DFT results

r2SCAN predicts that triclinic PbSnMg2PAs3 [P1] has a computed E_gap of 0.65 eV. PBEsol gives tetragonal Mn2GeSe4 [I-42m] a computed E_gap of 0.69 eV.